| crystal | space group | system | functional | largest on-site spin moment [μ_B] |
|---|---|---|---|---|
| Co4FeHf | #216 | nickel substitutional on cobalt, substituted fraction x = 1/16 | hybrid DFT (HSE06) | 3.339 |